Relaxed structures from a DFT study of Ga on Mg's site next to Li on Mg's site in MgO (Fm-3m)

They can include metastable forms and reference structures, such as a clean host or a free molecule. Learned potentials proposed many of the starting structures, and made any amorphous part.

A periodic cell (GaLiMg78O80, charge -2), relaxed in DD-r2SCAN (33.3% exact exchange):
160
Lattice="4.1658 8.3316 -8.3316 8.3316 8.3316 4.1658 8.3316 -8.3316 4.1658" pbc="T T T"
Mg 4.167 6.283 -6.259
Mg 6.219 8.334 -6.278
O 6.266 6.248 -6.227
Mg 8.328 6.25 -6.247
O 8.339 8.326 -6.242
Mg 8.336 10.416 -6.242
O 8.309 2.105 -4.166
Mg 10.446 2.106 -4.165
Mg 4.155 4.174 -4.167
O 6.245 4.167 -4.164
Mg 8.327 4.162 -4.168
O 10.408 4.179 -4.167
O 8.332 6.245 -4.163
Mg 10.411 6.243 -4.169
Mg 6.244 6.252 -4.166
O 6.25 8.331 -4.158
Mg 8.315 8.326 -4.172
O 10.415 8.306 -4.166
Mg 10.413 10.329 -4.166
O 8.31 10.386 -4.166
O 10.437 12.229 -4.166
Mg 12.48 12.487 -4.164
O 2.082 4.151 -4.142
O 4.187 6.245 -4.126
O 8.325 0.005 -2.076
Mg 10.447 0.005 -2.095
O 2.085 2.084 -2.079
Mg 4.16 2.082 -2.076
O 6.247 2.081 -2.083
Mg 8.338 2.078 -2.09
O 10.413 2.103 -2.065
Mg 12.497 2.056 -2.113
O 14.584 2.089 -2.082
O 4.167 4.164 -2.079
Mg 6.248 4.156 -2.087
O 8.332 4.165 -2.087
Mg 10.416 4.163 -2.078
O 12.491 4.173 -2.078
Mg 14.581 4.17 -2.075
O 6.257 6.248 -2.092
Mg 8.34 6.246 -2.089
O 10.418 6.246 -2.09
Mg 12.489 6.246 -2.091
O 14.545 6.251 -2.11
O 8.334 8.328 -2.09
Mg 10.412 8.325 -2.071
O 12.492 8.326 -2.084
Mg 14.578 8.326 -2.077
Mg 8.341 10.422 -2.094
O 10.415 10.38 -2.058
Mg 12.489 10.413 -2.085
O 14.579 10.414 -2.082
Mg 16.67 10.411 -2.074
Mg 10.424 12.519 -2.114
O 12.501 12.492 -2.074
Mg 14.574 12.503 -2.09
O 12.503 0.008 -2.022
Mg 16.686 6.259 -2.049
Mg 6.259 6.254 -0.058
Mg 6.248 -2.085 -0.007
O 8.311 -2.081 0.02
Li 0.03 0.035 0.003
O 2.153 0.014 0.005
Mg 4.169 0.01 0.003
O 6.248 -0.003 -0.004
Mg 8.339 -0.005 -0.005
O 10.408 0.025 0.04
Mg 12.494 0.001 0.004
Mg 2.061 2.06 0.006
O 4.173 2.093 0.003
Mg 6.251 2.084 0
O 8.332 2.082 0
Mg 10.414 2.083 0.005
O 12.493 2.086 0.009
Mg 14.579 2.087 -0.007
O 6.253 4.15 -0.021
O 14.549 4.146 -0.001
Mg 4.174 4.17 0.009
Mg 8.327 4.171 0.004
O 10.412 4.165 0.005
Mg 12.487 4.151 -0.002
Mg 16.708 4.212 -0.001
O 8.359 6.245 -0.037
O 12.474 6.249 -0.002
Mg 14.493 6.249 -0.002
Mg 10.41 6.251 0.005
O 16.392 6.272 -0.001
Ga 18.849 6.352 0.001
Mg 8.331 8.335 -0.004
O 10.419 8.33 0
Mg 12.48 8.346 0.007
Mg 16.654 8.316 0
O 14.537 8.363 -0.002
O 18.702 8.485 0
Mg 10.407 10.415 0.005
O 12.491 10.423 0.004
Mg 14.572 10.418 -0.002
Mg 10.417 -2.078 0.062
O 6.275 6.273 1.87
Mg 16.684 6.26 2.049
O 8.337 8.34 2.024
O 4.168 -4.164 2.084
Mg 6.253 -4.167 2.077
O 8.331 -4.157 2.081
Mg 10.413 -4.178 2.094
O 6.243 -2.086 2.084
Mg 8.325 -2.086 2.084
O 10.411 -2.082 2.098
Mg 12.5 -2.083 2.088
Mg 6.248 -0.009 2.071
O 8.33 -0.007 2.087
Mg 10.416 0.01 2.092
O 12.498 0.005 2.087
Mg 14.583 0.014 2.075
O 6.252 2.047 2.058
Mg 8.326 2.081 2.087
O 10.415 2.087 2.09
Mg 12.499 2.087 2.084
O 14.581 2.094 2.079
O 4.174 4.174 2.088
Mg 6.26 4.186 2.116
O 8.336 4.16 2.077
Mg 10.408 4.173 2.096
O 12.492 4.166 2.085
Mg 14.583 4.176 2.07
O 16.67 4.176 2.078
O 10.43 6.248 2.072
Mg 8.335 6.283 2.098
Mg 12.486 6.253 2.093
O 14.543 6.25 2.106
Mg 10.383 8.333 2.12
O 12.496 8.336 2.082
Mg 14.576 8.326 2.077
O 18.768 6.273 2.3
O 12.487 -2.081 4.146
O 14.58 0.027 4.128
O 8.345 -6.175 4.167
Mg 8.341 -4.162 4.168
O 10.425 -4.159 4.169
O 8.326 -2.084 4.159
Mg 10.423 -2.085 4.171
Mg 8.343 -0.01 4.167
O 10.421 -0.004 4.166
Mg 12.511 -0.004 4.172
O 8.362 2.04 4.167
Mg 10.42 2.08 4.171
O 12.5 2.082 4.166
Mg 14.589 2.088 4.161
O 16.664 2.094 4.156
O 10.435 4.145 4.17
Mg 12.497 4.163 4.167
O 14.58 4.167 4.161
Mg 16.673 4.171 4.163
O 8.48 6.204 4.168
O 12.503 6.243 4.175
Mg 10.432 6.281 4.172
O 12.493 0.006 6.242
O 14.58 2.105 6.231
Mg 14.615 0.006 6.262
Mg 16.662 2.057 6.28

A periodic cell (GaLiMg78O80), relaxed in r2SCAN:
160
Lattice="4.2038 8.4076 -8.4076 8.4076 8.4076 4.2038 8.4076 -8.4076 4.2038" pbc="T T T"
Mg 4.219 6.339 -6.315
O 6.299 6.304 -6.315
Mg 6.276 8.411 -6.335
O 8.413 8.409 -6.3
O 8.413 12.617 -6.3
O 8.415 2.097 -4.204
Mg 10.544 2.093 -4.203
O 12.605 2.148 -4.203
Mg 4.205 4.206 -4.205
O 6.306 4.204 -4.206
Mg 8.412 4.202 -4.205
O 10.504 4.21 -4.204
O 4.195 6.3 -4.205
Mg 6.304 6.31 -4.208
O 8.405 6.305 -4.206
Mg 10.508 6.304 -4.204
O 12.613 6.308 -4.2
O 6.311 8.408 -4.199
Mg 8.401 8.405 -4.209
O 10.51 8.407 -4.202
Mg 12.612 8.405 -4.203
O 8.416 10.518 -4.203
Mg 10.507 10.49 -4.204
O 12.603 10.515 -4.203
O 10.503 12.678 -4.203
O 12.531 14.663 -4.203
Mg 6.304 0.003 -2.099
O 8.409 -0.005 -2.102
Mg 10.543 0.016 -2.111
O 2.103 2.105 -2.103
Mg 4.198 2.099 -2.097
O 6.308 2.103 -2.103
Mg 8.411 2.101 -2.104
O 10.507 2.096 -2.109
Mg 12.614 2.073 -2.13
O 14.716 2.105 -2.098
O 4.204 4.205 -2.102
Mg 6.306 4.203 -2.105
O 8.407 4.202 -2.102
Mg 10.513 4.202 -2.105
O 12.611 4.21 -2.095
Mg 14.707 4.197 -2.107
O 6.304 6.305 -2.105
Mg 8.408 6.305 -2.105
O 10.507 6.306 -2.101
Mg 12.607 6.304 -2.1
O 14.72 6.307 -2.091
Mg 6.306 8.409 -2.105
O 8.408 8.409 -2.103
Mg 10.508 8.405 -2.1
O 12.613 8.409 -2.101
Mg 14.712 8.41 -2.102
Mg 8.405 10.51 -2.1
O 10.51 10.517 -2.111
Mg 12.612 10.509 -2.097
O 14.713 10.51 -2.102
Mg 10.513 12.602 -2.091
O 12.606 12.612 -2.102
Mg 14.712 12.615 -2.103
O 12.607 -0.003 -2.049
O 10.51 -4.194 -0.007
Mg 6.305 -2.103 0.003
O 8.418 -2.102 -0.007
Mg 10.513 -2.099 0.019
Li 0.036 0.037 0.001
O 2.147 -0.005 0
Mg 4.201 0.002 0.001
O 6.31 0 0.001
Mg 8.411 0.002 -0.003
O 10.503 -0.008 0
Mg 12.614 0.004 0
Mg 2.072 2.073 0.001
O 4.211 2.108 0.002
Mg 6.305 2.102 -0.002
O 8.407 2.103 0
Mg 10.514 2.102 -0.002
O 12.61 2.109 0.006
Mg 14.708 2.098 -0.005
Mg 4.198 4.197 0
O 6.305 4.214 0.007
Mg 8.41 4.207 0.001
O 10.506 4.204 0.001
Mg 12.607 4.2 -0.003
O 14.72 4.213 0.001
Mg 16.806 4.196 -0.001
Mg 6.309 6.309 -0.018
O 8.397 6.301 0.001
Mg 10.505 6.31 0.002
O 12.607 6.306 0.003
Mg 14.692 6.305 0.001
O 16.882 6.3 0
Ga 18.955 6.344 0
O 18.866 8.329 0
Mg 8.41 8.411 0
O 10.513 8.408 -0.006
Mg 12.603 8.409 0.007
O 14.719 8.399 0
Mg 16.803 8.42 0
Mg 10.505 10.505 0.007
O 12.611 10.511 0
Mg 14.712 10.513 0.001
O 18.916 6.305 2.035
O 8.403 8.404 2.049
O 4.203 -4.204 2.101
Mg 6.31 -4.206 2.106
O 8.409 -4.198 2.097
Mg 10.506 -4.209 2.109
Mg 4.202 -2.098 2.099
O 6.309 -2.101 2.101
Mg 8.407 -2.103 2.105
O 10.511 -2.101 2.107
Mg 12.612 -2.103 2.102
Mg 6.305 -0.002 2.101
O 8.407 0.001 2.104
Mg 10.51 0.002 2.104
O 12.61 0 2.104
Mg 4.197 2.097 2.096
O 6.307 2.109 2.111
Mg 8.41 2.102 2.099
O 10.508 2.103 2.105
Mg 12.612 2.105 2.102
O 14.714 2.104 2.102
Mg 6.308 4.194 2.092
O 8.402 4.205 2.103
Mg 10.507 4.208 2.103
O 12.611 4.207 2.103
Mg 14.711 4.203 2.105
O 16.82 4.21 2.098
Mg 8.422 6.339 2.112
O 10.501 6.305 2.11
Mg 12.605 6.31 2.107
O 14.721 6.305 2.094
Mg 16.806 6.309 2.112
Mg 10.479 8.412 2.132
O 12.617 8.407 2.097
O 6.304 6.305 2.169
Mg 8.409 -4.206 4.205
O 10.516 -4.197 4.207
Mg 10.509 -2.103 4.205
O 12.621 -2.102 4.212
O 10.509 0.001 4.206
Mg 12.615 0.003 4.207
O 14.707 -0.008 4.205
Mg 10.512 2.103 4.205
O 12.612 2.104 4.205
Mg 14.718 2.102 4.207
O 16.815 2.108 4.198
Mg 8.419 4.192 4.204
O 10.504 4.212 4.204
Mg 12.609 4.209 4.205
O 14.715 4.204 4.204
Mg 16.815 4.198 4.211
Mg 10.499 6.341 4.204
O 12.619 6.302 4.203
Mg 12.601 -2.099 6.297
O 12.612 -0.004 6.306
Mg 14.746 0.016 6.316
Mg 12.615 2.102 6.308
O 14.712 2.096 6.314
Mg 16.818 2.073 6.336

A periodic cell (GaLiMg78O80, charge -2), relaxed in r2SCAN:
160
Lattice="4.2038 8.4076 -8.4076 8.4076 8.4076 4.2038 8.4076 -8.4076 4.2038" pbc="T T T"
Mg 4.201 6.338 -6.33
O 6.327 6.305 -6.283
Mg 8.405 6.309 -6.302
Mg 6.274 8.407 -6.338
O 8.416 8.403 -6.298
Mg 8.41 10.509 -6.302
O 8.38 2.131 -4.204
Mg 10.539 2.136 -4.203
O 2.1 4.187 -4.178
Mg 4.194 4.212 -4.206
O 6.301 4.207 -4.202
Mg 8.401 4.203 -4.206
O 10.503 4.222 -4.204
O 4.222 6.302 -4.168
Mg 6.299 6.31 -4.205
O 8.409 6.305 -4.199
Mg 10.507 6.303 -4.205
O 6.306 8.407 -4.196
Mg 8.391 8.404 -4.209
O 10.51 8.388 -4.203
Mg 10.508 10.438 -4.204
O 8.387 10.484 -4.204
O 10.52 12.373 -4.203
Mg 12.599 12.607 -4.202
O 8.4 0.004 -2.095
Mg 10.54 0.001 -2.128
O 2.103 2.101 -2.098
Mg 4.198 2.1 -2.095
O 6.304 2.1 -2.103
Mg 8.415 2.098 -2.11
O 10.507 2.126 -2.082
Mg 12.608 2.073 -2.134
O 14.716 2.106 -2.101
O 4.204 4.201 -2.099
Mg 6.305 4.194 -2.106
O 8.408 4.206 -2.105
Mg 10.512 4.203 -2.096
O 12.606 4.213 -2.097
Mg 14.713 4.206 -2.097
O 6.313 6.305 -2.111
Mg 8.415 6.305 -2.106
O 10.514 6.305 -2.107
Mg 12.606 6.304 -2.108
O 14.683 6.308 -2.127
Mg 16.836 6.314 -2.076
O 8.41 8.405 -2.108
Mg 10.508 8.403 -2.09
O 12.607 8.403 -2.103
Mg 14.713 8.404 -2.096
Mg 8.414 10.515 -2.11
O 10.51 10.48 -2.079
Mg 12.604 10.51 -2.103
O 14.712 10.509 -2.101
Mg 16.823 10.507 -2.092
Mg 10.516 12.63 -2.125
O 12.613 12.605 -2.093
Mg 14.708 12.618 -2.109
O 12.613 0.005 -2.044
Mg 6.315 6.311 -0.057
Mg 6.306 -2.104 -0.005
O 8.386 -2.101 0.022
O 2.177 0.014 0.004
Mg 4.209 0.01 0.002
O 6.306 -0.002 -0.003
Mg 8.416 -0.004 -0.006
O 10.502 0.023 0.036
Mg 12.605 -0.001 0.001
Mg 2.077 2.077 0.005
O 4.212 2.112 0.002
Mg 6.309 2.104 -0.001
O 8.408 2.102 0
Mg 10.51 2.102 0.002
O 12.608 2.105 0.008
Mg 14.709 2.103 -0.008
Mg 4.211 4.207 0.006
O 6.309 4.187 -0.023
Mg 8.404 4.21 0.005
O 10.509 4.205 0.005
Mg 12.603 4.19 -0.002
O 14.686 4.184 -0.002
Mg 16.847 4.237 -0.001
O 8.433 6.302 -0.033
Mg 10.506 6.309 0.007
O 12.595 6.306 -0.003
Mg 14.641 6.305 -0.002
O 16.575 6.317 -0.001
Ga 19.005 6.395 0.001
Mg 8.405 8.408 0.001
O 10.515 8.407 0
Mg 12.597 8.42 0.008
O 14.677 8.434 -0.002
Mg 16.811 8.397 0
O 18.856 8.588 0.001
Mg 10.501 10.508 0.007
O 12.606 10.516 0.004
Mg 14.706 10.514 -0.002
Mg 10.511 -2.097 0.06
O 6.319 6.317 1.891
O 8.411 8.413 2.047
O 4.207 -4.201 2.103
Mg 6.31 -4.204 2.096
O 8.407 -4.194 2.101
Mg 10.507 -4.217 2.113
O 6.301 -2.102 2.105
Mg 8.401 -2.103 2.103
O 10.505 -2.101 2.116
Mg 12.613 -2.102 2.105
Mg 6.305 -0.006 2.091
O 8.406 -0.005 2.107
Mg 10.511 0.011 2.11
O 12.611 0.005 2.105
Mg 14.715 0.013 2.095
O 6.308 2.071 2.08
Mg 8.403 2.101 2.105
O 10.51 2.106 2.107
Mg 12.613 2.105 2.103
O 14.714 2.111 2.099
O 4.209 4.209 2.105
Mg 6.314 4.222 2.127
O 8.411 4.197 2.096
Mg 10.504 4.211 2.115
O 12.61 4.203 2.103
Mg 14.716 4.212 2.091
O 16.819 4.21 2.099
Mg 8.407 6.338 2.131
O 10.53 6.305 2.089
Mg 12.604 6.31 2.109
O 14.682 6.306 2.122
Mg 16.834 6.314 2.076
Mg 10.477 8.406 2.141
O 12.614 8.412 2.1
Mg 14.711 8.404 2.096
O 18.926 6.317 2.315
Li 8.425 -8.386 4.206
O 8.42 -6.228 4.205
Mg 8.417 -4.199 4.206
O 10.52 -4.196 4.206
O 8.403 -2.1 4.198
Mg 10.517 -2.103 4.207
O 12.599 -2.101 4.182
Mg 8.418 -0.007 4.205
O 10.515 -0.002 4.203
Mg 12.625 -0.004 4.21
O 14.713 0.024 4.169
O 8.433 2.066 4.205
Mg 10.516 2.1 4.209
O 12.616 2.099 4.204
Mg 14.722 2.104 4.202
O 16.816 2.111 4.196
O 10.537 4.178 4.208
Mg 12.614 4.199 4.205
O 14.714 4.205 4.199
Mg 16.823 4.207 4.204
O 8.584 6.245 4.206
Mg 10.539 6.336 4.209
O 12.622 6.3 4.212
O 12.606 0.004 6.298
Mg 14.746 0.002 6.333
O 14.713 2.127 6.287
Mg 16.812 2.074 6.34

A periodic cell (GaLiMg78O80, charge +1, net moment 1 μB), relaxed in HSEsol:
160
Lattice="4.1752 8.3503 -8.3503 8.3503 8.3503 4.1752 8.3503 -8.3503 4.1752" pbc="T T T"
Mg 4.189 6.285 -6.26
O 6.254 6.263 -6.273
Mg 6.238 8.352 -6.278
O 8.359 2.082 -4.174
Mg 10.462 2.079 -4.172
Mg 4.178 4.177 -4.173
O 6.264 4.176 -4.174
Mg 8.353 4.173 -4.177
O 10.436 4.177 -4.174
Mg 12.524 4.184 -4.172
O 4.167 6.258 -4.173
Mg 6.261 6.264 -4.18
O 8.347 6.261 -4.181
Mg 10.436 6.262 -4.179
O 12.524 6.265 -4.169
Mg 8.345 8.348 -4.191
O 10.437 8.349 -4.178
O 6.265 8.35 -4.174
O 8.357 10.447 -4.179
Mg 10.436 10.419 -4.179
O 12.514 10.442 -4.172
Mg 12.537 12.505 -4.167
O 10.433 12.598 -4.175
O 12.443 14.577 -4.179
Li 12.548 0.02 -3.991
Mg 6.264 0.002 -2.083
O 8.355 -0.005 -2.089
Mg 10.46 0.015 -2.085
O 2.08 2.083 -2.09
Mg 4.178 2.092 -2.083
O 6.266 2.09 -2.087
Mg 8.353 2.087 -2.086
O 10.438 2.081 -2.095
Mg 12.526 2.064 -2.099
O 14.61 2.087 -2.09
O 4.176 4.177 -2.084
Mg 6.263 4.175 -2.088
O 8.35 4.182 -2.079
Mg 10.44 4.173 -2.089
O 12.522 4.173 -2.086
Mg 14.606 4.168 -2.092
O 16.705 4.181 -2.084
O 6.268 6.268 -2.082
Mg 8.351 6.256 -2.109
O 10.43 6.267 -2.081
Mg 12.521 6.261 -2.085
O 14.616 6.262 -2.075
Mg 16.683 6.259 -2.095
Mg 10.446 8.349 -2.103
O 16.696 8.346 -2.085
O 8.351 8.352 -2.11
O 12.52 8.351 -2.081
Mg 14.608 8.352 -2.086
Mg 8.348 10.448 -2.103
O 10.433 10.442 -2.093
Mg 12.526 10.438 -2.082
O 14.61 10.438 -2.085
Mg 16.695 10.445 -2.084
Mg 10.441 12.515 -2.075
O 12.518 12.528 -2.087
Mg 14.612 12.528 -2.087
O 12.519 -0.005 -2.037
Mg 8.358 8.362 -0.112
O 10.435 -4.168 -0.004
Mg 6.263 -2.088 0.003
O 8.362 -2.087 -0.007
Mg 10.441 -2.084 0.023
O 2.104 -0.008 -0.015
Mg 4.183 0 0.003
O 6.267 0 0
Mg 8.353 0.002 0
O 10.435 -0.009 0.003
Mg 12.526 0.002 0.005
Mg 2.062 2.062 -0.001
O 4.177 2.089 -0.001
Mg 6.264 2.085 -0.001
O 8.351 2.088 0.001
Mg 10.441 2.085 0.002
O 12.524 2.093 0.008
Mg 14.607 2.085 -0.005
Mg 4.169 4.169 0.001
O 6.267 4.189 0.01
Mg 8.353 4.165 0.003
O 10.431 4.179 0.004
Mg 12.522 4.17 0
O 14.619 4.183 0.002
Mg 16.689 4.167 -0.002
Mg 6.262 6.263 -0.009
O 8.341 6.295 0.032
Mg 10.439 6.261 0.006
O 12.517 6.264 0.005
Mg 14.592 6.26 0.002
O 16.775 6.258 0.001
Ga 18.817 6.292 0.006
O 14.618 8.341 0.001
O 18.753 8.269 -0.005
O 10.415 8.352 0.013
Mg 12.528 8.351 0.003
Mg 16.681 8.363 0.008
Mg 10.44 10.441 0.006
O 12.522 10.436 0.002
Mg 14.612 10.442 0.003
O 18.788 6.262 2.017
Mg 6.259 -4.169 2.092
O 8.351 -4.166 2.083
Mg 10.441 -4.172 2.095
Mg 4.172 -2.086 2.083
O 6.264 -2.087 2.085
Mg 8.35 -2.084 2.091
O 10.441 -2.086 2.096
Mg 12.526 -2.088 2.091
O 4.172 0.001 2.084
Mg 6.263 -0.003 2.085
O 8.35 0 2.09
Mg 10.437 0.001 2.092
O 12.532 -0.001 2.099
Mg 14.607 0.002 2.069
Mg 4.167 2.083 2.08
O 6.262 2.093 2.096
Mg 8.352 2.082 2.087
O 10.438 2.086 2.093
Mg 12.526 2.089 2.091
O 14.618 2.084 2.093
Mg 6.258 4.158 2.079
O 8.344 4.171 2.09
Mg 10.442 4.169 2.092
O 12.525 4.177 2.09
Mg 14.61 4.173 2.091
O 16.706 4.177 2.087
Mg 8.365 6.225 2.113
O 10.423 6.268 2.098
Mg 12.527 6.259 2.094
O 14.622 6.261 2.079
Mg 16.69 6.266 2.1
O 8.348 8.348 2.08
O 12.534 8.349 2.083
Mg 10.477 8.353 2.111
O 6.269 6.27 2.161
O 8.341 -6.247 4.159
O 10.438 -4.173 4.177
Mg 10.435 -2.088 4.178
O 12.539 -2.083 4.188
Mg 8.35 -0.003 4.174
O 10.436 0 4.181
Mg 12.517 0.003 4.179
O 14.642 -0.007 4.205
Mg 10.439 2.087 4.178
O 12.53 2.085 4.181
Mg 14.612 2.094 4.181
O 16.701 2.071 4.186
O 10.43 4.183 4.176
Mg 12.523 4.18 4.178
O 14.618 4.172 4.177
Mg 16.7 4.181 4.178
Mg 10.429 6.287 4.179
O 12.529 6.261 4.172
Mg 14.575 0.016 6.286
O 14.619 2.075 6.273
Mg 16.703 2.129 6.284
O 12.525 4.174 6.262

A periodic cell (GaLiMg78O80), relaxed in HSEsol:
160
Lattice="4.1752 8.3503 -8.3503 8.3503 8.3503 4.1752 8.3503 -8.3503 4.1752" pbc="T T T"
Mg 4.19 6.296 -6.273
O 6.256 6.261 -6.271
Mg 6.233 8.354 -6.292
O 8.356 8.351 -6.257
O 8.356 12.531 -6.257
O 8.358 2.082 -4.176
Mg 10.472 2.077 -4.175
O 12.519 2.132 -4.174
Mg 4.176 4.177 -4.176
O 6.264 4.176 -4.177
Mg 8.355 4.173 -4.177
O 10.433 4.181 -4.175
O 4.166 6.258 -4.177
Mg 6.262 6.267 -4.18
O 8.348 6.262 -4.178
Mg 10.436 6.261 -4.176
O 12.527 6.265 -4.172
Mg 8.344 8.348 -4.18
O 10.439 8.349 -4.174
Mg 12.525 8.348 -4.174
O 6.268 8.351 -4.171
O 8.359 10.446 -4.174
Mg 10.436 10.42 -4.175
O 12.517 10.443 -4.174
O 10.431 12.596 -4.175
O 12.443 14.564 -4.175
Mg 6.261 0.003 -2.085
O 8.352 -0.005 -2.088
Mg 10.471 0.016 -2.098
O 2.089 2.091 -2.089
Mg 4.17 2.085 -2.083
O 6.265 2.089 -2.089
Mg 8.354 2.087 -2.089
O 10.436 2.082 -2.095
Mg 12.528 2.059 -2.116
O 14.616 2.091 -2.084
O 4.176 4.176 -2.088
Mg 6.263 4.175 -2.09
O 8.349 4.174 -2.087
Mg 10.441 4.173 -2.091
O 12.525 4.181 -2.081
Mg 14.607 4.169 -2.092
O 6.261 6.262 -2.091
Mg 8.351 6.262 -2.091
O 10.435 6.263 -2.086
Mg 12.521 6.261 -2.086
O 14.62 6.264 -2.076
Mg 10.437 8.348 -2.086
Mg 6.263 8.352 -2.09
O 8.35 8.351 -2.089
O 12.527 8.351 -2.087
Mg 14.612 8.353 -2.088
Mg 8.348 10.438 -2.086
O 10.438 10.445 -2.097
Mg 12.526 10.438 -2.083
O 14.613 10.438 -2.087
Mg 10.441 12.516 -2.077
O 12.52 12.527 -2.088
Mg 14.612 12.53 -2.089
O 12.521 -0.004 -2.036
O 10.438 -4.165 -0.007
Mg 6.262 -2.088 0.003
O 8.361 -2.087 -0.007
Mg 10.442 -2.084 0.018
Li 0.036 0.036 0.001
O 2.131 -0.005 0
Mg 4.172 0.002 0.001
O 6.267 0 0.001
Mg 8.353 0.002 -0.003
O 10.432 -0.008 0
Mg 12.528 0.004 0
Mg 2.058 2.059 0.001
O 4.182 2.093 0.002
Mg 6.262 2.088 -0.002
O 8.35 2.089 0
Mg 10.442 2.087 -0.002
O 12.524 2.094 0.006
Mg 14.608 2.084 -0.004
Mg 4.169 4.169 0
O 6.262 4.185 0.007
Mg 8.353 4.178 0.001
O 10.435 4.176 0.001
Mg 12.522 4.171 -0.003
O 14.62 4.185 0.001
Mg 16.691 4.167 -0.001
Mg 6.266 6.267 -0.017
O 8.34 6.258 0.001
Mg 10.434 6.267 0.003
O 12.522 6.263 0.003
Mg 14.593 6.262 0.001
O 16.771 6.257 0
Ga 18.825 6.3 0
O 14.619 8.342 0
O 18.738 8.269 0
Mg 8.353 8.354 0
O 10.441 8.351 -0.005
Mg 12.517 8.351 0.007
Mg 16.689 8.363 0
Mg 10.434 10.434 0.007
O 12.525 10.439 -0.001
Mg 14.612 10.441 0.001
O 18.787 6.262 2.018
O 8.346 8.347 2.037
O 4.175 -4.175 2.087
Mg 6.267 -4.177 2.092
O 8.351 -4.17 2.083
Mg 10.434 -4.18 2.094
Mg 4.173 -2.084 2.084
O 6.266 -2.087 2.086
Mg 8.35 -2.089 2.09
O 10.44 -2.086 2.093
Mg 12.526 -2.089 2.088
Mg 6.261 -0.002 2.087
O 8.35 0.001 2.089
Mg 10.438 0.001 2.09
O 12.524 0 2.09
Mg 4.168 2.083 2.082
O 6.264 2.095 2.097
Mg 8.353 2.088 2.085
O 10.436 2.088 2.09
Mg 12.526 2.09 2.088
O 14.614 2.09 2.087
Mg 6.265 4.166 2.078
O 8.344 4.177 2.088
Mg 10.435 4.179 2.089
O 12.525 4.178 2.088
Mg 14.611 4.174 2.09
O 16.706 4.182 2.084
Mg 8.364 6.296 2.098
O 10.43 6.261 2.096
Mg 12.519 6.267 2.092
O 14.621 6.263 2.079
Mg 16.692 6.266 2.098
O 12.531 8.35 2.083
Mg 10.408 8.355 2.117
O 6.261 6.262 2.158
Mg 8.351 -4.177 4.176
O 10.444 -4.169 4.178
Mg 10.437 -2.089 4.177
O 12.535 -2.087 4.183
O 10.438 0.001 4.177
Mg 12.529 0.003 4.178
O 14.607 -0.008 4.176
Mg 10.441 2.089 4.176
O 12.526 2.09 4.177
Mg 14.617 2.087 4.179
O 16.701 2.094 4.169
Mg 8.362 4.164 4.176
O 10.432 4.183 4.175
Mg 12.523 4.181 4.177
O 14.615 4.175 4.175
Mg 16.7 4.17 4.182
Mg 10.426 6.297 4.175
O 12.533 6.259 4.174
Mg 12.516 -2.085 6.254
O 12.526 -0.004 6.263
Mg 14.646 0.016 6.274
Mg 12.529 2.088 6.265
O 14.611 2.082 6.271
Mg 16.704 2.059 6.293
